rev-vdW-DF2 predicts that the reaction of adsorbed MoO2(NH2)Cl2 with adsorbed H to produce adsorbed MoO2(NH2)Cl and HCl on the Mo/N-terminated (001) surface of β-Mo2N (remark: this method missed its lab check; close to its periodic image, so may depend on the cell's size; only an estimate, as no saddle converged) has a reaction barrier referenced to the separately adsorbed reactants of 1.69 eV.

rev-vdW-DF2 gives the reaction Ru(dmpd)2* + O* → Ru(dmpd)* + CH3C(CH2)CHC(CH3)CH2O* on Ru(0001) (dmpd: 2,4-dimethylpentadienyl) (remark: this method missed its lab check; only an estimate, as no saddle converged) a reaction barrier referenced to the separately adsorbed reactants of 0.95 eV.

optB88-vdW//rev-vdW-DF2 gives the step H2* + F* → HF* + H* on Mo(110) with a preadsorbed F coverage of 7.1 nm⁻² (lateral cell area: 1.12 nm²) (remark: the same calculation in rev-vdW-DF2 missed its lab check on clean surfaces' barriers; the layer rearranges into a higher form than its reference, and a lower one may exist) a reaction barrier referenced to the separately adsorbed reactants of 0.77 eV.

r2SCAN+rVV10//rev-vdW-DF2 gives the reaction AlH(CH3)2I* + Cu* → Al(CH3)2I* + CuH* on Al-terminated θ-CuAl2(001) (remark: the same calculation in rev-vdW-DF2 missed its lab check; the surface itself rearranges; only an estimate, as no saddle converged) a reaction barrier referenced to the separately adsorbed reactants of 0.67 eV.

r2SCAN+rVV10//rev-vdW-DF2 gives the elementary step Ir(CH2CHCH2)3* + O* → Ir(CH2CHCH2)2(CH2CCH2)* + OH* on Ir(211) (remark: the same calculation in rev-vdW-DF2 missed its lab check; a much lower path may exist) a reaction barrier referenced to the separately adsorbed reactants of 2.72 eV.

optB88-vdW//rev-vdW-DF2 predicts that the reaction Al(N(CH3)2)* + H* → Al* + HN(CH3)2* on Al-terminated Al3Ti(110) (remark: the same calculation in rev-vdW-DF2 missed its lab check; the saddle is only one stage's, and another may be higher; a lower minimum lies just before the saddle; DFT didn't follow the whole path) has a reaction barrier referenced to the separately adsorbed reactants of 1.29 eV.

RPBE//rev-vdW-DF2 predicts that the elementary step TiI4* + H* → TiI3* + HI* on N/Ti-terminated TiN(100) (remark: an adsorbed state has a lower form, perhaps behind a barrier; a lower path, on which other bonds change too, may exist; DFT didn't follow the whole path) has a reaction barrier referenced to the separately adsorbed reactants of 0.54 eV.

RPBE//rev-vdW-DF2 predicts that the reaction Rh(C2H4)2(Cp)* + H* → Rh(C2H4)2* + CpH* on Al/Rh-terminated RhAl(110) (remark: the path may rise further; only an estimate, as no saddle converged) has a reaction barrier referenced to the separately adsorbed reactants of 1.50 eV.

r2SCAN+rVV10//rev-vdW-DF2 gives the elementary step CCHCHCHC* + O* → CCHCHCC* + OH* on Rh(211) (remark: the same calculation in rev-vdW-DF2 missed its lab check; the slab's lower magnetic state isn't used) a reaction barrier referenced to the separately adsorbed reactants of 1.56 eV.

RPBE//rev-vdW-DF2 gives the reaction H2* + Cl* → HCl* + H* on Si-terminated NiSi2(111) a reaction barrier referenced to the separately adsorbed reactants of 1.30 eV.

optB88-vdW//rev-vdW-DF2 gives the reaction of adsorbed Nb(CH3O)2 with adsorbed H to form adsorbed Nb(CH3O) and adsorbed CH3OH on the Si-terminated (10-12) facet of NbSi2 (remark: the same calculation in rev-vdW-DF2 missed its lab check; a lower path, on which other bonds change too, may exist; only an estimate, as no saddle converged) a reaction barrier referenced to the separately adsorbed reactants of 1.93 eV.

optB88-vdW//rev-vdW-DF2 gives the reaction NH3* + Cl* → NH2* + HCl* on Si-terminated tetragonal MoSi2(112) (remark: the same calculation in rev-vdW-DF2 missed its lab check; a lower minimum lies just before the saddle) a reaction barrier referenced to the separately adsorbed reactants of 1.15 eV.

rev-vdW-DF2 predicts that the WCl5 + SiCl3 → WCl4 + SiCl4 reaction with all species adsorbed on the Si-terminated (112) surface of the tetragonal phase of WSi2 (remark: this method missed its lab check; the saddle is mainly another motion than the bond's breaking; a reactant or product has no intact minimum; further bonds break past the saddle) has a reaction barrier referenced to the separately adsorbed reactants of 1.05 eV.

RPBE//rev-vdW-DF2 predicts that Co(CH2CHCH2)* + H* → Co* + CH3CHCH2* on the silicon-terminated (111) surface of CoSi2 (remark: the saddle is only one stage's, and another may be higher; DFT didn't follow the whole path) has a reaction barrier referenced to the separately adsorbed reactants of 1.31 eV.

rev-vdW-DF2 predicts that MoF* + H* → Mo* + HF* on the silicon-terminated (110) surface of Mo3Si (remark: this method missed its lab check; the saddle is only one stage's, and another may be higher; DFT didn't follow the whole path) has a reaction barrier referenced to the separately adsorbed reactants of 1.51 eV.

rev-vdW-DF2 predicts that the elementary step CH3C(CH2)N* + O* → CH3C(CH)N* + OH* on W(110) (remark: this method missed its lab check) has a reaction barrier referenced to the separately adsorbed reactants of 1.25 eV.

optB88-vdW//rev-vdW-DF2 predicts that the reaction Hf(N(CH3)2)N* + H* → HfN* + HN(CH3)2* on Hf/N-terminated HfN(100) (remark: the same calculation in rev-vdW-DF2 missed its lab check; the program warned about an electronic state; the saddle is only one stage's, and another may be higher; DFT didn't follow the whole path) has a reaction barrier referenced to the separately adsorbed reactants of 1.88 eV.

rev-vdW-DF2 predicts that the reaction of adsorbed TaH2 with adsorbed H to form adsorbed TaH and H2 on the N-terminated (10-11) surface of ε-TaN (remark: this method missed its lab check; freeing the products takes more than this barrier; an earlier saddle may be higher; a reactant or product has no intact minimum) has a reaction barrier referenced to the separately adsorbed reactants of 1.53 eV.

rev-vdW-DF2 predicts that the reaction NH3* + Cl* → NH2* + HCl* on Ni-terminated δ-Ni2Si(100) (axes b < a < c) (remark: this method missed its lab check) has a reaction barrier referenced to the separately adsorbed reactants of 1.39 eV.

rev-vdW-DF2 predicts that the reaction CH2C(N)CHO* + O* → CH2C(N)CO* + OH* on Cu(111) (remark: this method missed its lab check) has a reaction barrier referenced to the separately adsorbed reactants of 1.34 eV.

r2SCAN+rVV10//rev-vdW-DF2 predicts that the reaction of adsorbed TaI2 with adsorbed H to form adsorbed TaI and adsorbed HI on the Si-terminated (10-12) facet of TaSi2 (remark: the same calculation in rev-vdW-DF2 missed its lab check; the surface itself rearranges) has a reaction barrier referenced to the separately adsorbed reactants of 1.74 eV.

optB88-vdW//rev-vdW-DF2 gives the elementary step CH2CHC(O)CHCHCHCH* + O* → CH2CHC(O)CHCHCHC* + OH* on Ni(111) (remark: the same calculation in rev-vdW-DF2 missed its lab check; close to its periodic image, so may depend on the cell's size) a reaction barrier referenced to the separately adsorbed reactants of 1.32 eV.

rev-vdW-DF2 predicts that the reaction AlH(CH3)2* + ScBr3* → AlH(CH3)2Br* + ScBr2* on Al/Sc-terminated Al3Sc(111) (remark: this method missed its lab check; the saddle is only one stage's, and another may be higher; DFT didn't follow the whole path; the top lies below the separated reactants or products) has a reaction barrier referenced to the separately adsorbed reactants of 0.76 eV.

optB88-vdW//rev-vdW-DF2 gives the reaction Pt(CH3)2* + H* → Pt(CH3)* + CH4* on Pt(111) (remark: the same calculation in rev-vdW-DF2 missed its lab check) a reaction barrier referenced to the separately adsorbed reactants of 0.84 eV.